Computed values

- full-Heusler CrCo₂Si: r2SCAN + spin-orbit coupling orbital moment of Co for a-axis magnetisation 0.020 μ_B, orbital moment of Cr for a-axis magnetisation -0.012 μ_B
- LiNiAlF6 (P42nm): r2SCAN+U electron effective mass for density of states calculations 49 m0, conduction band effective density of states Nc at 300 K 8.7e+21 per cm³, splitting between the lowest CB and the next like-spin CB 0.00 eV, density of states effective mass of holes 27 m0, effective density of states for holes at T = 300 K 3.5e+21 per cm³, energy separation to the next valence band of the same spin 0.00 eV
- AlPd₂Sr₂ (C2/c): r2SCAN average atomic basin volume of strontium from Bader analysis 20.4 Å3, average atomic basin volume of palladium from Bader analysis 31.1 Å3, average atomic basin volume of aluminum from Bader analysis 19.2 Å3
- PuMg₂RbCl₈ (P1̄): r2SCAN+rVV10 energy above the convex hull 105 meV/atom, E_coh 3.81 eV per atom, density ρ 3.25 g/cc, formation enthalpy with spin-orbit coupling -2.243 eV per atom
- MoPb₂CsF₈ (P1̄): r2SCAN+U electron effective mass at 16° from the normal to the bc plane 0.65 m0, electron effective mass at 25° from [11̄0] 0.83 m0, electron effective mass at 14° from [011̄] 1.5 m0
- Ag₇La₃Si₄ (C2/m): r2SCAN bulk resistivity times mean free path along the axis where the product is largest 53.9 ×10⁻¹⁶ Ω m²
- Sc₄SiAsTe₂ (P2/m): r2SCAN unscreened plasma frequency 3.25 eV, vF,rms 5.26 ×10⁵ m/s, ρλ 25.4 ×10⁻¹⁶ Ω m², min. plasma freq. 2.65 eV, maximum plasma frequency 3.54 eV, resistivity scaling figure of merit ρλ for the best axis 22.2 ×10⁻¹⁶ Ω m²
- VTiCsBr₆ (C2): r2SCAN+U+rVV10 calculated direct band gap 1.32 eV
- Pt₂Sr₃P₃ (Cmcm): r2SCAN ε2^inter(3 eV) 10, ε2^inter(5 eV) 5.7
- ZrO₂ (Pnma): r2SCAN + spin-orbit coupling hole-band spin splitting 0.00 meV, spin-splitting coefficient αVB 0.00 eV Å, conduction-band spin splitting 0.00 meV, CB spin-splitting coefficient α 0.00 eV Å
- α-MnTe (P6₃/mmc): HSE06 calculated direct band gap 2.15 eV, calculated Eg^SOC 1.06 eV; vs measured: smallest direct gap = 1.3 eV (NiAs type, approximate), optical gap = 1.25 eV (hexagonal, 300 K, optical absorption and reflection)
- C₇H₉N (P4₃): r2SCAN+rVV10 formation energy from the elements -0.07 eV per atom
- Np₂Rb₅F₁₂ (P1̄): r2SCAN+U cell volume per atom 20.1 Å³ per atom
- Au₄Pd₃Y (Immm): r2SCAN D(EF) with spin-orbit interaction 0.37 per eV per atom
- LiSH (Ama2): r2SCAN + spin-orbit coupling bandgap (r2SCAN, SOC included) 3.95 eV
- Cu₂DyGe₂ (I4/mmm): r2SCAN bandwidth of hyperbolic dispersion 0.00 eV, average interband ε₂ between 800 and 2500 nm 26
- CaY3Mg4 (P4/mmm): r2SCAN calculated energy gap 0.00 eV
- Mg₅SrSi₂ (Immm): r2SCAN formation energy from the elements -0.22 eV per atom
- YCuGa2 (Cmcm): r2SCAN yttrium 4d density of states at the Fermi energy per eV per yttrium atom 0.69, copper 3d density of states at the Fermi energy per eV per copper atom 0.14, gallium 4s density of states at the Fermi energy per eV per gallium atom 0.055, gallium 4p density of states at the Fermi energy per eV per gallium atom 0.26
- NbTiCu₆Te₈ (P4̄m2): r2SCAN+rVV10 reflectance trough wavelength 440 nm, R at the reflectance dip 33 %
- Ba2SrTeO6 (C2/m): r2SCAN mean net atomic charge of Ba from Bader analysis 1.60 e, mean net atomic charge of Sr from Bader analysis 1.60 e, mean net atomic charge of Te from Bader analysis 3.41 e, mean net atomic charge of O from Bader analysis -1.37 e
- TlAg2RuCl6 (R-3): r2SCAN+rVV10 total magnetic moment per atom 0.00 μB/atom
- Pt₂Ca₂Sb (C2/c): r2SCAN calcium 3d density of states at the Fermi energy per eV per calcium atom 0.24, platinum 5d density of states at the Fermi energy per eV per platinum atom 0.30, antimony 5s density of states at the Fermi energy per eV per antimony atom 0.018, antimony 5p density of states at the Fermi energy per eV per antimony atom 0.53
- PtPd₄ (I4/m): r2SCAN cell volume per atom 15.0 Å³ per atom